DFT results

| formula | symmetry | theory | average W-site bond length (4 nearest neighbors) [Å] |
|---|---|---|---|
| Pb2WO5 | C2/m, no. 12 | r2SCAN meta-GGA | 1.792 |
| WGeSiO6 | P2, no. 3 | DFT (PBE) | 1.790 |